Simulation summary

crystal, case, method, remark, carbon–hydrogen bond length [Å], carbon–carbon bond length [Å], Δz above the uppermost heavy atom of the adsorbate-free surface [Å]
α-cristobalite SiO2(101) with 4.9 single silanols per nm², "C atom (in C4H10AlO4; bonded to 3 H and C; one of 2 alike) of the adsorbed product of the step O-AlMe(OiPr)* + O3 → O-AlMe(OCMe2-OOOH)* (earlier: AlMe2(OiPr) monomer binds at O-H and loses Me as CH4), coverage 0.61 per nm²", r2SCAN+rVV10, the product may have lower forms, 1.09, 1.52, 3.6